formula	symmetry	theory	number of 3p electrons per sulfur atom in filled states	mean energy of the filled sulfur 3p states measured from the Fermi level [eV]
Cs$_4$Y$_3$PaS$_8$	R-3m	r2SCAN+rVV10	4.9	-4.22